Q: What does r2SCAN give for HgBaF4 [P4/mmm] (remark: doubtful: two programs disagree under PBEsol)?
A: The k (193 nm) is 0.514.

Q: What does WC give for CsRbHgTe [F-43m]?
A: The k (193 nm) is 2.246.

Task: estimate the PBEsol result for Li2SrPbP2 [P-3m1].
Answer: k (193 nm) 1.890

Q: What does PBEsol give for CsRbMgSe2 [I-4m2]?
A: The k (193 nm) is 1.273.

Task: estimate the AK13 result for HgMgF4 [P4/mmm].
Answer: k (193 nm) 0.424, static refractive index n(0) averaged over directions 1.572 and signed birefringence (n_ε − n_ω) 0.008

Task: estimate the PBEsol result for HgCaF4 [P4/mmm] (remark: doubtful: two programs disagree under PBEsol).
Answer: k (193 nm) 0.529

Task: estimate the PBEsol result for Sc2Sr3O5Te [P4/mmm].
Answer: k (193 nm) 1.772

Q: What does PBEsol give for CsAuO2 [C2/m] (remark: doubtful: two programs disagree under PBEsol)?
A: The k (193 nm) is 1.121.

Task: estimate the PBEsol result for RhLiSe2 [R-3m].
Answer: k (193 nm) 1.947

Q: What does PBEsol give for Sn2MgS2Se [I4/mmm]?
A: The k (193 nm) is 2.112.

Task: estimate the PBEsol result for Na2PbOTe [P4/mmm] (on the lattice of Na2CdOTe) (remark: doubtful).
Answer: k (193 nm) 1.844